First-principles data

Formula  Symmetry  System  Functional  E_strained − E_unstrained [meV/atom]  Shear stress [GPa]
trigonal ordered GaP0.5As0.5  P3m1  under +1.12% shear between [11-20] and [1-100]  PBEsol  0.405  0.542